ordered ZnSe0.125Te0.875 in Fmm2 by MACE-MPA-0 (machine-learned potential) => bulk modulus 46 GPa
Fe6Ni2PdPt3 in P4/mmm by SevenNet-0 (machine-learned potential) => formation energy -0.07 eV per atom